{"formula": "tetragonal gallium selenide Ga2Se5", "sg": "I4/m, tetragonal", "xc": "PBEsol", "compression modulus [GPa]": 26}
{"formula": "rhombohedral RbCd2BO3Br2", "sg": "R32, rhombohedral", "xc": "PBEsol", "compression modulus [GPa]": 24}
{"formula": "orthorhombic Ta-Nb-W-Ru compound Ta2NbWRu2", "sg": "Cmmm, orthorhombic", "xc": "PBEsol", "compression modulus [GPa]": 267}
{"formula": "trigonal Cd2HgSSe2", "sg": "P3m1, trigonal", "xc": "MACE-MPA-0 (machine-learned potential)", "compression modulus [GPa]": 41}
{"formula": "Ta2CrCu", "sg": "Fm-3m", "xc": "MACE-MPA-0 (machine-learned potential)", "compression modulus [GPa]": 248}
{"formula": "tetragonal Mg-Y-Cu compound MgY2Cu", "sg": "P4/mmm, tetragonal", "xc": "HSE06", "compression modulus [GPa]": 51}
{"formula": "fcc Ca", "sg": "Fm-3m", "xc": "PBEsol", "compression modulus [GPa]": 18, "expt.": "bulk modulus 17.4 GPa (isothermal, piston-cylinder compression)"}
{"formula": "rhombohedral ordered Cd0.2Zn0.8Se0.2Te0.8", "sg": "R3m, rhombohedral", "xc": "PET-OMAD-S+D3(BJ) (machine-learned potential)", "compression modulus [GPa]": 53}
{"formula": "rhombohedral cesium potassium lanthanum iodide CsK2LaI6", "sg": "R3, rhombohedral", "xc": "LDA", "compression modulus [GPa]": 10}
{"formula": "Cs2AuF", "sg": "R-3m", "xc": "WC", "compression modulus [GPa]": 16}
{"formula": "tetragonal titanium tungsten antimonide Ti5WSb2", "sg": "P-4m2, tetragonal", "xc": "PET-OMat-S (machine-learned potential)", "compression modulus [GPa]": 130}
{"formula": "Sn3SSe2Te3", "sg": "P3m1", "xc": "r²SCAN+rVV10", "remark": "doubtful: it relaxed to a cell whose proportions differ from the given one's by over 8%", "compression modulus [GPa]": 30}